Computed values

compound	symmetry	case	theory	result
YZnSiN₃	Cc, monoclinic	-	r2SCAN	average distance from Y to its 5 nearest neighbors 2.385 Å
gallium aluminum arsenide GaAl₂As₃	I4̄m2, tetragonal	(100) surface, film thickness 10.1 Å	r2SCAN+D3(BJ)	ionization energy 5.49 eV